DFT results

We ran r2SCAN-L on ordered Pt3Si0.5Ge1.5 [C2/m, monoclinic] (remark: doubtful: it includes the strain energy of another functional's geometry) and found that its formation enthalpy is -0.40 eV/atom.
We ran r2SCAN meta-GGA on La2Rh3Ge [R-3m, rhombohedral] and found that its DOS near E_F (about ±0.2 eV) is 0.476 states/eV per atom.
We ran vdW-DF-cx on ordered AlP0.8Sb0.2 [R3m, rhombohedral] (remark: doubtful: it includes the strain energy of another functional's geometry) and found that its formation enthalpy is -0.46 eV/atom.
We ran HSE06 hybrid DFT on GaAl3PAs3 [Pmm2, orthorhombic] and found that its length of lattice vector a is 3.982 angstrom, its unit-cell parameter b is 7.966 angstrom, its c-axis length is 5.622 angstrom, its mass per unit volume is 3.784 g/cm³, its avg. NN distance r_NN is 2.417 angstrom and its average distance between Al and its 4 nearest neighbours is 2.441 angstrom.